Within DFT-r2SCAN, La₃Pt₆Cu₂Au (C2/m) (remark: doubtful: the cell and its end members may not have kept one structure) is found to have an enthalpy of mixing ΔH_mix from the P4/mmm end members LaPt₂Au and LaPt₂Cu of 3.143 meV/atom.